DFT results

RbSc4S6 in P2/m by r2SCAN meta-GGA → surface energy of the most stable facet and termination 0.23 J m⁻², Φ (lowest-energy face, lowest-energy termination) 0.89 eV
HeNi2Si4 in R-3m, no spin by r2SCAN meta-GGA → mass density 4.73 g/cm^3, cohesive energy of the solid 4.06 eV/atom, DOS at the Fermi level 0.22 per eV per atom
Pd3As2P4 in Pbca by r2SCAN meta-GGA → shear modulus G 56 GPa, elastic modulus 143 GPa
AlGeTe in R-3m, Mg on Al's site by the study of a defect in HSE06 (with r2SCAN+rVV10's lattice and size correction) → HSE06 defect acceptor level above the VBM 0.08 eV, deepest defect level from the nearest band edge (HSE06) 0.08 eV
Hf6O11(CO3) in No. 2 by r2SCAN meta-GGA → shear modulus G 68 GPa, elastic modulus 170 GPa
diamminedichlorocadmium (Cd(NH3)2Cl2) in No. 12 by r2SCAN+rVV10 → magnetic moment per atom 0.00 μ_B/atom
Ca2MgMoO6 in P-1 by HSE06 hybrid DFT → computed lowest direct bandgap 3.76 eV, computed band-gap energy (incl. SOC) 3.68 eV
langasite-type calcium gallogermanate by G0W0 with spin-orbit coupling → computed VBM–CBM gap 5.52 eV
Gd12Mg3Al10Si6O48 in No. 148 by r2SCAN meta-GGA → mass density 5.89 g/cm^3, energy above the convex hull of competing phases 26 meV per atom, cohesive energy of the solid 6.64 eV/atom
neodymium aluminum oxide (NdAlO3) in No. 167 by HSE06 hybrid DFT (remark: 4f levels left out) → computed VBM–CBM gap 5.73 eV
iron orthotantalate (FeTaO4) in No. 13 by HSE06 hybrid DFT → volume 10.9 A^3/atom
Mn2Ga2Se5 in No. 164 by r2SCAN+rVV10 → formation energy per atom -0.79 eV/atom